Calculated properties

[HISS] Ga vacancy with added H near the interface of amorphous SiO2 on β-Ga2O3(-201), site 2.5 Å deep in the β-Ga₂O₃ layer from interface 1 (remark: one site in one model; shallow levels aren't counted; includes a wider rearrangement of the stack): stable charge state at EF = VBM of β-Ga₂O₃ = 2 e, thermodynamically stable charge state with Fermi level at the conduction band edge of β-Ga₂O₃ = -2 e